First-principles data

Calculations on Cd on the Al site (Cd$_\text{Al}$) (site 4 of 5) in Ca$_{2}$AgAl$_{7}$ in #21 (1 of 21 replaced) with LDA yield an average DOS within approximately ±0.4 eV of the Fermi level of 0.286 states/eV per atom.

Calculations on Fe on the Cu site (Fe$_\text{Cu}$) in MoCuAl$_{4}$ in #123 (1 of 4 replaced) with r2SCAN+rVV10 yield an average DOS within approximately ±0.4 eV of the Fermi level of 0.501 states/eV per atom, a spin polarization P close to the Fermi level of -5.36 %, a total magnetic moment per cell of 3.375 Bohr magnetons and a highest spin moment of any atom of 1.971 Bohr magnetons.